## amorphous In-Ga-O with In:Ga = 1:2, O atom (neighbours In at 2.04 Å (which has 4 O), In at 2.11 Å (4 O), In at 2.24 Å (6 O); 3.38 Å from the defect) at an O vacancy holding one H (charge 0; as H on metal; the missing O was bonded to 1 In and 2 Ga; nearest metals Ga at 1.8 Å, In at 2.2 Å, Ga at 2.3 Å, Ga at 3.3 Å and Ga at 3.7 Å)
LAK on r²SCAN geometries results
remark: a learned potential made the glass; this form is never the stable one in HSE06
spin-up minus spin-down s-electron count in the atomic PAW sphere: 0.008 electrons
l = 1 projected spin population in the atom's PAW augmentation sphere: 0.103 electrons

## amorphous In-Zn-O with In:Zn = 1:5, Zn atom (neighbours O at 1.94, 2.01, 2.08 and 2.10 Å; nearest metal Zn at 2.89 Å; 5.36 Å from the defect) at an O vacancy holding one H (charge 0; as H on metal; the missing O was bonded to 3 In; nearest metals In at 2.1 Å, In at 2.2 Å, In at 2.8 Å, In at 3.5 Å and Zn at 3.6 Å)
LAK on r²SCAN geometries results
remark: a learned potential made the glass; it may ionize in a larger cell; this form is never the stable one in HSE06
spin-up minus spin-down s-electron count in the atomic PAW sphere: 0.003 electrons
l = 1 projected spin population in the atom's PAW augmentation sphere: 0.002 electrons
d-orbital spin population in the atom's PAW sphere: 0.002 electrons

## amorphous In-Ga-Zn oxide (In:Ga:Zn = 2:3:1), In atom (neighbours O at 2.07, 2.08, 2.09, 2.24, 2.25 and 2.41 Å; nearest metal Ga at 3.09 Å; 7.07 Å from the defect) at an O vacancy holding one H (charge 0; as H on metal; the missing O was bonded to 1 In and 2 Ga; nearest metals Ga at 1.7 Å, In at 2.2 Å, Ga at 2.4 Å, Ga at 3.4 Å and Ga at 3.8 Å)
r2SCAN meta-GGA results
remark: a learned potential made the glass; this form is never the stable one in HSE06
spin-up minus spin-down s-electron count in the atomic PAW sphere: 0.002 electrons
l = 1 projected spin population in the atom's PAW augmentation sphere: 0.003 electrons
d-orbital spin population in the atom's PAW sphere: 0.002 electrons

## amorphous Ga-Zn oxide (Ga:Zn = 5:1), H atom (no metal; nearest O at 2.75 and 2.83 Å; H at 0.746 Å) at an O vacancy with two H 2.3 and 2.4 Å away (charge +1; as H2; the missing O was bonded to 3 Ga; the metals nearest to the vacant site are Ga at 1.7 Å, Ga at 2.6 Å, Ga at 2.8 Å, Ga at 2.9 Å and Ga at 3.4 Å)
HSE06 on r²SCAN geometries results
remark: a learned potential made the glass; this form is never the stable one in HSE06
spin-up minus spin-down s-electron count in the atomic PAW sphere: 0.001 electrons

## amorphous Ga-Zn oxide (Ga:Zn = 2:1), H atom (neighbours Ga at 1.86 Å (which has 4 O); nearest O at 2.43 and 2.44 Å; H at 0.922 Å) at an O vacancy holding two H (charge +1; as H2; the missing O was bonded to 2 Ga and 2 Zn; nearest metals Ga at 2.2 Å, Ga at 2.3 Å, Zn at 2.3 Å, Zn at 2.4 Å and Zn at 3.4 Å)
r2SCAN meta-GGA results
remark: a learned potential made the glass; this form is never the stable one in HSE06
spin-up minus spin-down s-electron count in the atomic PAW sphere: 0.061 electrons

## amorphous Ga-Zn-O with Ga:Zn = 1:2, Zn atom (neighbours O at 1.92, 1.95, 2.04 and 2.23 Å; nearest metal Zn at 2.87 Å; 5.14 Å from the defect) at an O vacancy holding one H (charge 0; as H on metal; the missing O was bonded to 1 Ga and 3 Zn; nearest metals Ga at 1.7 Å, Zn at 2.0 Å, Zn at 2.8 Å, Zn at 3.1 Å and Ga at 3.5 Å)
HSE06 on r²SCAN geometries results
remark: a learned potential made the glass; the structure isn't a minimum in HSE06; it may ionize in a larger cell; this form is never the stable one in HSE06
spin-up minus spin-down s-electron count in the atomic PAW sphere: 0.010 electrons
l = 1 projected spin population in the atom's PAW augmentation sphere: 0.008 electrons
d-orbital spin population in the atom's PAW sphere: 0.003 electrons

## amorphous InGaZnO4, H atom (neighbours Zn at 1.78 Å (which has 3 O), In at 1.92 Å (5 O); nearest O at 2.59 and 2.71 Å) at an O vacancy holding one H (charge 0; as H on metal; the missing O was bonded to 1 In, 1 Ga and 2 Zn; nearest metals Ga at 2.0 Å, Zn at 2.2 Å, In at 2.3 Å, Zn at 2.4 Å and In at 3.5 Å)
HSE06 on r²SCAN geometries results
remark: a learned potential made the glass; it may ionize in a larger cell; this form is never the stable one in HSE06
spin-up minus spin-down s-electron count in the atomic PAW sphere: 0.015 electrons

## amorphous Ga2O3 (a-Ga2O3), O atom (neighbours Ga at 1.88 Å (which has 4 O), Ga at 1.89 Å (4 O), Ga at 2.09 Å (4 O); 2.35 Å from the defect) at an O vacancy with one H 2.5 Å away (charge 0; as H on metal; the missing O was bonded to 3 Ga; the metals nearest to the vacant site are Ga at 1.8 Å, Ga at 1.8 Å, Ga at 2.5 Å, Ga at 3.1 Å and Ga at 3.4 Å)
r2SCAN meta-GGA results
remark: a learned potential made the glass; this form is never the stable one in HSE06
spin-up minus spin-down s-electron count in the atomic PAW sphere: 0.009 electrons
l = 1 projected spin population in the atom's PAW augmentation sphere: 0.049 electrons

## amorphous In-Zn-O with In:Zn = 1:1, O atom (neighbours Zn at 1.86 Å (which has 3 O), In at 2.06 Å (5 O), In at 2.22 Å (6 O); 3.01 Å from the defect) at an O vacancy with one H 2.7 Å away (charge 0; as H on metal; the missing O was bonded to 2 In and 1 Zn; the metals nearest to the vacant site are In at 1.7 Å, Zn at 2.1 Å, In at 2.2 Å, In at 3.1 Å and Zn at 3.7 Å)
LAK on r²SCAN geometries results
remark: a learned potential made the glass; this form is never the stable one in HSE06
spin-up minus spin-down s-electron count in the atomic PAW sphere: 0.002 electrons
l = 1 projected spin population in the atom's PAW augmentation sphere: 0.032 electrons

## amorphous multicomponent oxide with In, Ga and Zn cations in a mole ratio of 1:1:4, Zn atom (neighbours O at 1.93, 1.95, 1.96 and 2.04 Å; nearest metal Zn at 2.82 Å; 4.26 Å from the defect) at an O vacancy (charge +1; the missing O was bonded to 4 Zn; nearest metals Zn at 1.8 Å, Zn at 2.1 Å, Zn at 3.1 Å, Zn at 3.2 Å and In at 3.4 Å)
r2SCAN meta-GGA results
remark: a learned potential made the glass; it may ionize in a larger cell; this form is never the stable one in HSE06
spin-up minus spin-down s-electron count in the atomic PAW sphere: 0.002 electrons
l = 1 projected spin population in the atom's PAW augmentation sphere: 0.001 electrons
d-orbital spin population in the atom's PAW sphere: 0.001 electrons

## amorphous multicomponent oxide with In, Ga and Zn cations in a mole ratio of 4:2:3, In atom (neighbours O at 2.02, 2.15, 2.15, 2.23 and 2.37 Å; nearest metal Zn at 2.96 Å; 2.27 Å from the defect) at an O vacancy with one H 3.5 Å away (charge 0; as H on metal; the missing O was bonded to 1 In, 1 Ga and 2 Zn; the metals nearest to the vacant site are In at 1.7 Å, In at 2.2 Å, In at 2.3 Å, Zn at 2.9 Å and Ga at 3.4 Å)
HSE06 on r²SCAN geometries results
remark: a learned potential made the glass; this form is never the stable one in HSE06
spin-up minus spin-down s-electron count in the atomic PAW sphere: 0.022 electrons
l = 1 projected spin population in the atom's PAW augmentation sphere: 0.029 electrons
d-orbital spin population in the atom's PAW sphere: 0.010 electrons

## amorphous multicomponent oxide with In, Ga and Zn cations in a mole ratio of 5:1:6, Zn atom (neighbours O at 1.94, 1.99 and 2.02 Å; H at 1.58 Å; nearest metal In at 2.95 Å; 1.58 Å from the defect) at an O vacancy holding one H (charge 0; as H on metal; the missing O was bonded to 2 In and 2 Zn; nearest metals In at 1.7 Å, In at 2.1 Å, Zn at 2.5 Å, Zn at 2.7 Å and Zn at 2.9 Å)
LAK on r²SCAN geometries results
remark: a learned potential made the glass; it may ionize in a larger cell; this form is never the stable one in HSE06
spin-up minus spin-down s-electron count in the atomic PAW sphere: 0.016 electrons
l = 1 projected spin population in the atom's PAW augmentation sphere: 0.016 electrons
d-orbital spin population in the atom's PAW sphere: 0.002 electrons